* the reaction TiBr4* → TiBr3* + Br* on Si-terminated TiSi(210) (axes b < c < a): rev-vdW-DF2 transition-state Ti–Br bond length for the bond being broken 3.24 Å, rigid-slab imaginary frequency at the first-order saddle point, given as a positive number 45 cm^-1, net charge on the adsorbate at the saddle point (Bader partitioning) -0.88 e, zero-point energy correction to the forward activation energy -0.01 eV
* splitting of Ti(HBr)NBr₂* into TiNBr₂* + HBr* on the mixed nitrogen/titanium-terminated TiN(100) surface: rev-vdW-DF2 (remark: freeing the products takes more than this barrier; a reactant or product has no intact minimum) transition-state Ti–Br bond length for the bond being broken 3.79 Å, rigid-slab imaginary frequency at the first-order saddle point, given as a positive number 25 cm^-1, net charge on the adsorbate at the saddle point (Bader partitioning) -0.79 e, zero-point energy correction to the forward activation energy 0.01 eV
* Al(N(CH₃)₂)3 + TiBr₄ → Al(N(CH₃)₂)3Br + TiBr₃ (all species adsorbed, γ-TiAl(110), Al termination): rev-vdW-DF2 (remark: the program warned about an electronic state) transition-state Ti–Br bond length for the bond being broken 2.92 Å, Al···Br distance in the TS geometry (bond making) 3.02 Å, rigid-slab imaginary frequency at the first-order saddle point, given as a positive number 71 cm^-1, net charge on the adsorbate at the saddle point (Bader partitioning) -2.07 e, zero-point energy correction to the forward activation energy 0.01 eV
* the reaction Al(N(CH3)2)3* + TiBr4* → Al(N(CH3)2)3Br* + TiBr3* on Al-terminated Al3Ti(110): rev-vdW-DF2 transition-state Ti–Br bond length for the bond being broken 3.11 Å, Al···Br distance in the TS geometry (bond making) 2.98 Å, rigid-slab imaginary frequency at the first-order saddle point, given as a positive number 91 cm^-1, net charge on the adsorbate at the saddle point (Bader partitioning) -2.05 e, zero-point energy correction to the forward activation energy 0.01 eV